1. Si0.5Ge0.5(100)-(2×1), with one H on each dimer atom, then modified (H replaced by F: 0.8 per nm²), recoil ejection of SiF from the surface, kick along the outward normal to the group SiF as a whole, which has 2 Si-Si and 1 Si-Ge bonds to the surface and whose Si lies 1.57 Å below the highest atom, 1.22 nm² cell at 0 K: r²SCAN molecular dynamics (remark: not checked against measurements) estimated residual outward kinetic energy of SiF after escape, for a recoil energy of 8.598 eV 0.74 eV